First-principles data

Formula, Symmetry, Case, Method, Result
Cd3Zn2S2Se3, R3m, "(11-20) facet, 6.1 Å thin film", DFT-r2SCAN, electron affinity (EA) 3.8 eV
RuB (ruthenium monoboride), Immm, "(100) facet, 7.2 Å thin film", DFT-HSE06, calculated E_gap 0.0 eV
Pb2Sn6Se7S, Cm, -, r2SCAN+rVV10, volumetric mass density 6.591 g/cc; mean nearest-neighbour (NN) spacing 2.725 Å; a-axis length 12.69 Å; lattice parameter b 8.464 Å; c 8.624 Å; lattice parameter β (conventional cell) 111.4 °
MoVS3Te, P-6m2, "W atom occupying a Mo lattice site (next to 6 S), 1 of 6 replaced", r2SCAN+D3(BJ), substitution energy 0.2 eV